The complex formed by an indium dopant on a hafnium site and a lithium interstitial defect in monoclinic hafnia (charge +1, spin 1/2, about C1 symmetry, nucleus: O with 2 Hf at 2.07 to 2.11 Å, 1 In at 2.28 Å and 1 O at 2.33 Å, 2.33 Å from the atom with the most spin) was studied in HSE06 hybrid DFT, where its ¹⁷O isotropic hyperfine coupling constant equals -51.5 MHz, its axial component of the ¹⁷O hyperfine tensor, (A∥ − A_iso)/2 equals -70.4 MHz, its electric quadrupole interaction constant eQV_zz/h of O-17 equals -8.53 MHz, its η equals 0.37, its local spin population from Voronoi analysis equals 0.436 electrons and its integrated s spin density inside the atomic PAW sphere equals 0.009 electrons.
Within DD-PBE0 on HSE06 geometries, a rhenium dopant on an aluminum site in alpha-aluminum oxide (charge +2, spin 1, about C1 symmetry, nucleus: O with 3 Al at 1.88 to 2.05 Å and 1 Re at 1.95 Å, 1.95 Å from the atom with the most spin) is found to have a ¹⁷O isotropic hyperfine coupling constant of -3.75 MHz, an axial component of the ¹⁷O hyperfine tensor, (A∥ − A_iso)/2 of 5.31 MHz, an electric quadrupole interaction constant eQV_zz/h of O-17 of -3.12 MHz and a local spin population from Voronoi analysis of 0.126 electrons.
The complex formed by a strontium dopant on a zirconium site and an oxygen vacancy in monoclinic zirconium dioxide (charge +1, spin 1/2, on the O site with 3 Zr at a mean 2.09 Å, about C1 symmetry, nucleus: O with 3 Zr at 2.04 to 2.11 Å, 2.7 Å from the atom with the most spin) was studied in r²SCAN on HSE06 geometries (remark: this charge is never the stable one; in a test radical the isotropic part was over 25% off the all-electron value), where its ¹⁷O isotropic hyperfine coupling constant equals -5.06 MHz and its axial component of the ¹⁷O hyperfine tensor, (A∥ − A_iso)/2 equals -4.65 MHz.
The complex formed by a germanium dopant on a silicon site and a magnesium dopant on a silicon site in alpha-quartz silica (space group P3221) (charge -1, spin 1/2, about C1 symmetry, nucleus: O with 1 Si at 1.61 Å and 1 Mg at 1.92 Å, 2.57 Å from the atom with the most spin) was studied in PBEsol on HSE06 geometries (remark: HSE06, which gave the structure, may spread the hole too far), where its ¹⁷O isotropic hyperfine coupling constant equals -22.4 MHz, its axial component of the ¹⁷O hyperfine tensor, (A∥ − A_iso)/2 equals -53.6 MHz, its electric quadrupole interaction constant eQV_zz/h of O-17 equals -4.93 MHz and its local spin population from Voronoi analysis equals 0.358 electrons.
Within r²SCAN on HSE06 geometries, the complex formed by a scandium dopant on a hafnium site and a hydrogen interstitial defect in HZO (space group Pc) (polar orthorhombic phase, Hf and Zr in alternate (001) planes, charge +1, spin 1/2, about C1 symmetry, nucleus: O with 1 Sc at 2.15 Å, 1 Hf at 2.26 Å and 1 Zr at 2.28 Å, with the most spin) (remark: in a test radical the isotropic part was over 25% off the all-electron value) is found to have a ¹⁷O isotropic hyperfine coupling constant of -86.4 MHz and an axial component of the ¹⁷O hyperfine tensor, (A∥ − A_iso)/2 of -108 MHz.
Within r²SCAN on HSE06 geometries, the complex formed by a boron dopant on a silicon site and a fluorine dopant on an oxygen site in hafnium silicate (space group I41/amd) (charge -1, spin 1/2, about Cs symmetry, nucleus: O with 1 B at 1.46 Å and 2 Hf at 2.09 to 2.21 Å, 1.46 Å from the atom with the most spin, mean of 2 alike) (remark: this charge is never the stable one; in a test radical the isotropic part was over 25% off the all-electron value) is found to have a ¹⁷O isotropic hyperfine coupling constant of -32.1 MHz and an axial component of the ¹⁷O hyperfine tensor, (A∥ − A_iso)/2 of -5.07 MHz.
B on Si's site next to N on O's site in Si2N2O (space group Cmc21) (charge +1, spin 1/2, about C1 symmetry, nucleus: O with 2 Si at 1.60 to 1.64 Å, 4.02 Å from the atom with the most spin) was studied in DD-PBE0 on HSE06 geometries, where its ¹⁷O isotropic hyperfine coupling constant equals -0.74 MHz, its axial component of the ¹⁷O hyperfine tensor, (A∥ − A_iso)/2 equals -1.14 MHz, its electric quadrupole interaction constant eQV_zz/h of O-17 equals -5.46 MHz and its local spin population from Voronoi analysis equals 0.005 electrons.
Within HSE06 hybrid DFT, a platinum dopant on a titanium site in rutile titanium dioxide (space group P42/mnm) (charge -1, spin 1/2, about D2h symmetry, nucleus: O with 2 Ti at 1.87 to 1.88 Å and 1 Pt at 2.08 Å, 2.08 Å from the atom with the most spin, mean of 2 alike) is found to have a ¹⁷O isotropic hyperfine coupling constant of -91.8 MHz, an axial component of the ¹⁷O hyperfine tensor, (A∥ − A_iso)/2 of -2.20 MHz, an electric quadrupole interaction constant eQV_zz/h of O-17 of -4.81 MHz, a η of 0.30, a local spin population from Voronoi analysis of 0.040 electrons and an integrated s spin density inside the atomic PAW sphere of 0.010 electrons.